Calculations on substitutional Rh on the In site (Rh<sub>In</sub>) in PdIn (Pm-3m, #221) (6.25% Rh) with MS0 yield a density of states within about 0.4 eV of the Fermi level of 0.341 states/eV per atom.
Calculations on substitutional As on the Si site (As<sub>Si</sub>) (next to 4 Mo, 1 Si and 4 Ti) in Ti<sub>2</sub>Mo<sub>3</sub>Si<sub>4</sub> (P2<sub>1</sub>/c, #14) (1 in 16) with r²SCAN+SOC yield a density of states within about 0.4 eV of the Fermi level of 0.668 states/eV per atom.
Calculations on substitutional Ba on the Sr site (Ba<sub>Sr</sub>) (18-fold site) in Sr<sub>5</sub>InAl<sub>8</sub> (R-3m, #166) (1 in 20) with HSE12 yield a density of states within about 0.4 eV of the Fermi level of 0.340 states/eV per atom.
Calculations on substitutional Hg on the Ga site (Hg<sub>Ga</sub>) in HfCoNiGa (F-43m, #216) (1 in 8) with r²SCAN yield a density of states within about 0.4 eV of the Fermi level of 0.285 states/eV per atom, a spin polarisation near the Fermi level of 40.72 %, a net spin moment of the cell of 14.95 μB and a largest spin moment on one atom of 1.481 μB.
With r²SCAN+SOC, we obtain for La<sub>3</sub>YIn<sub>4</sub> (P4/mmm, #123) a density of states within about 0.4 eV of the Fermi level of 0.616 states/eV per atom.
Calculations on TiWCo<sub>8</sub>Al<sub>2</sub> (P3m1, #156) with r²SCAN yield a density of states within about 0.4 eV of the Fermi level of 0.957 states/eV per atom, a spin polarisation near the Fermi level of -37.68 % and a largest spin moment on one atom of 1.810 μB.
Calculations on a neutral Zr monovacancy (V<sub>Zr</sub>) in dizirconium carbide (P-3m1, #164) (27-atom cell) with HISS yield a density of states within about 0.4 eV of the Fermi level of 0.500 states/eV per atom.
Calculations on substitutional As on the Sn site (As<sub>Sn</sub>) (site 2 of 4) in La<sub>3</sub>Ru<sub>2</sub>Sn<sub>7</sub> (P2/m, #10) (1 in 14) with GGA-PBEsol yield a density of states within about 0.4 eV of the Fermi level of 0.629 states/eV per atom.
Calculations on Cd substituting for Pd (site 4 of 4) in Pd9ZnBi2 (P4/mmm) (11.1% Cd) with optB88-vdW yield a density of states within about 0.4 eV of the Fermi level of 0.479 states/eV per atom.
With GGA-PBEsol, we obtain for a neutral O interstitial defect (O<sub>i</sub>) in CaPtP (P2<sub>1</sub>3, #198) (24-atom cell) a density of states within about 0.4 eV of the Fermi level of 0.344 states/eV per atom.
With GGA-PBEsol, we obtain for a neutral W antisite on the Nb site (W<sub>Nb</sub>) (site 2 of 2) in TiNb<sub>2</sub>WAl<sub>12</sub> (Cmm2, #35) (48-atom cell) a density of states within about 0.4 eV of the Fermi level of 0.242 states/eV per atom.
With HSE, we obtain for B substituting for O (site 2 of 2) in Ba2Ir3O9 (I23) (1 in 18) a density of states within about 0.4 eV of the Fermi level of 0.245 states/eV per atom.
With optB88-vdW, we obtain for Ba<sub>2</sub>SrZn<sub>2</sub>Ga<sub>2</sub> (R-3m, #166) a density of states within about 0.4 eV of the Fermi level of 0.731 states/eV per atom.
With r²SCAN+SOC, we obtain for Pb substituting for Bi in Au4InBiSb2 (I4/mmm) (1 in 4) a density of states within about 0.4 eV of the Fermi level of 0.450 states/eV per atom.
Calculations on a neutral Mg antisite on the Pt site (Mg<sub>Pt</sub>) (next to 4 Mo and 8 Pt) in MgMoPt<sub>6</sub> (P4/mmm, #123) (32-atom cell) with TASK yield a density of states within about 0.4 eV of the Fermi level of 0.550 states/eV per atom.
With HSE, we obtain for substitutional Ga on the Ir site (Ga<sub>Ir</sub>) in VIr<sub>3</sub> (Pm-3m, #221) (1 in 24) a density of states within about 0.4 eV of the Fermi level of 0.381 states/eV per atom.
With LDA, we obtain for Zr3W3N4 (C2) a density of states within about 0.4 eV of the Fermi level of 0.465 states/eV per atom.
With HSE, we obtain for a neutral Zr monovacancy (V<sub>Zr</sub>) (site 2 of 2) in ZrCuAl (P-6m2, #187) (36-atom cell) a density of states within about 0.4 eV of the Fermi level of 0.531 states/eV per atom.
With BEEF-vdW, we obtain for a neutral Ti monovacancy (V<sub>Ti</sub>) (site 2 of 2) in ZrTi<sub>4</sub>Se<sub>10</sub> (P-3m1, #164) (45-atom cell) a density of states within about 0.4 eV of the Fermi level of 0.437 states/eV per atom.
Calculations on Ca<sub>4</sub>Ni (R-3m, #166) with r²SCAN yield a density of states within about 0.4 eV of the Fermi level of 0.689 states/eV per atom.
With GGA-PBEsol, we obtain for substitutional Mg on the Sc site (Mg<sub>Sc</sub>) in BaSc<sub>2</sub>Pt<sub>2</sub> (I4/mmm, #139) (1 in 10) a density of states within about 0.4 eV of the Fermi level of 0.766 states/eV per atom.
With rVV10, we obtain for substitutional Al on the Sn site (Al<sub>Sn</sub>) (4-fold site) in stannous sulfide (Amm2, #38) (4.17% Al) a density of states within about 0.4 eV of the Fermi level of 0.127 states/eV per atom.
With r²SCAN, we obtain for a neutral Zn-on-Pt antisite in Sc4PtZn2Ga (R-3m) (32-atom cell) a density of states within about 0.4 eV of the Fermi level of 0.526 states/eV per atom.
With GGA-PBEsol, we obtain for Ta<sub>3</sub>MoAs<sub>3</sub>P (Cm, #8) a density of states within about 0.4 eV of the Fermi level of 0.370 states/eV per atom.
Calculations on ZrCuGe (I4/mmm) with SCAN+rVV10 yield a density of states within about 0.4 eV of the Fermi level of 0.338 states/eV per atom.
With HSE, we obtain for SrMn<sub>2</sub>SiGe (Cmcm, #63) a density of states within about 0.4 eV of the Fermi level of 0.298 states/eV per atom, a spin polarisation near the Fermi level of -23.50 %, a largest spin moment on one atom of 4.297 μB and an energy of mixing from SrMn2Ge2 and SrMn2Si2 in the I4/mmm structure of 1.353 meV/atom.
Calculations on Pd<sub>3</sub>Au<sub>8</sub> (C2/m, #12) with HSEsol yield a density of states within about 0.4 eV of the Fermi level of 0.234 states/eV per atom.
With r²SCAN, we obtain for CaMg<sub>4</sub>Sn<sub>3</sub> (P4/mmm, #123) a density of states within about 0.4 eV of the Fermi level of 0.191 states/eV per atom.
Calculations on substitutional W on the Cd site (W<sub>Cd</sub>) in cadmium monoxide (Fm-3m, #225) (1 in 16) with r²SCAN+rVV10 yield a density of states within about 0.4 eV of the Fermi level of 0.202 states/eV per atom.
With GGA-PBEsol, we obtain for substitutional Cl on the S site (Cl<sub>S</sub>) (6-fold site) in RaCrS<sub>2</sub> (P4/nmm, #129) (1 in 16) a density of states within about 0.4 eV of the Fermi level of 0.277 states/eV per atom, a spin polarisation near the Fermi level of 47.02 %, a net spin moment of the cell of 32.48 μB and a largest spin moment on one atom of 3.470 μB.
Calculations on a neutral C interstitial defect (C<sub>i</sub>) in MoPt<sub>2</sub>SiGe<sub>2</sub> (Pmc2<sub>1</sub>, #26) (24-atom cell) with r²SCAN+rVV10 yield a density of states within about 0.4 eV of the Fermi level of 0.266 states/eV per atom.
With r²SCAN, we obtain for La substituting for Y in Ba2CaYTe4 (P2/m) (1 in 4) a density of states within about 0.4 eV of the Fermi level of 0.322 states/eV per atom.